Computed values

Zr2Ru3Sb2 (R3m) by r2SCAN meta-GGA => average Bader charge of Zr 1.59 e, average Bader charge of Ru -0.97 e, average Bader charge of Sb -0.14 e
In2GaTe4 (I-42m) by r²SCAN+rVV10 => average Bader charge of In 0.72 e, average Bader charge of Ga 0.69 e, average Bader charge of Te -0.53 e
La2ScVS6 (P21/c) by r2SCAN meta-GGA => average Bader charge of La 1.96 e, average Bader charge of Sc 1.86 e, average Bader charge of V 1.57 e, average Bader charge of S -1.22 e
La4Mn3RuSi4 (P-4m2) by r2SCAN meta-GGA => average Bader charge of La 1.17 e, average Bader charge of Mn 0.34 e, average Bader charge of Ru -0.98 e, average Bader charge of Si -1.18 e
ordered BaPd2As1.5P0.5 (P-4m2) by r2SCAN meta-GGA => average Bader charge of Ba 1.30 e, average Bader charge of Pd -0.28 e, average Bader charge of As -0.35 e, average Bader charge of P -0.42 e
ScMg5 (Cmmm) by r2SCAN meta-GGA => average Bader charge of Sc 0.90 e, average Bader charge of Mg -0.18 e
La4PCl5 (C2/m) by r²SCAN+rVV10 => average Bader charge of La 1.56 e, average Bader charge of P -2.13 e, average Bader charge of Cl -0.83 e
Na2UF8 (I4/mmm) by r2SCAN meta-GGA => average Bader charge of Na 0.92 e, average Bader charge of U 3.34 e, average Bader charge of F -0.65 e
Zr12ZnIn3 (P4/mmm) by r2SCAN meta-GGA => average Bader charge of Zr 0.49 e, average Bader charge of Zn -1.37 e, average Bader charge of In -1.49 e
Ca3Zn8In (R3m) by r2SCAN meta-GGA => average Bader charge of Ca 1.30 e, average Bader charge of Zn -0.46 e, average Bader charge of In -0.20 e
CuAuSn6 (C2/m) by r2SCAN meta-GGA => average Bader charge of Cu -0.46 e, average Bader charge of Au -1.00 e, average Bader charge of Sn 0.24 e
AgCd2InSe4 (I-42m) by r²SCAN+rVV10 => average Bader charge of Ag 0.32 e, average Bader charge of Cd 0.81 e, average Bader charge of In 1.15 e, average Bader charge of Se -0.77 e